Crystal; Space group; System; Theory; Remark; Surface energy σ [J m⁻²]; expt.
orthorhombic FeAlF5; Immm; (100) face, 5.4 Å film; PET-OMat-S (machine-learned potential); -; 0.72; -
hexagonal Y2Sc2Si3; P-6m2; (11-20) face, 9.4 Å film; PBEsol; -; 1.13; -
Ba4In2S5Te2; P4/mbm; (100) surface, 4.2 Å film; PBE; -; 0.40; -
tetragonal Na4IrO4; I4/m; (001) face, 9.4 Å film; PBEsol; -; 0.50; -
C11b niobium disilicide; I4/mmm; (001) face, 4.1 Å film; PBEsol; -; 2.13; -
α-quartz SiO2; P3221; (0001) surface, 5.5 Å film; PBE+D3(BJ); doubtful: it includes the strain energy of another functional's geometry; 2.33; SiO2 (quartz, P3121): mean surface energy = 0.78 J/m² (powder)
rhombohedral BeGeAs2; R3m; (11-20) face, 5.7 Å film; RPBE; -; 0.68; -
gamma-CuI; F-43m; (110) surface, 6.3 Å film; PET-MAD-S 1.6+D3(BJ) (machine-learned potential); -; 0.25; -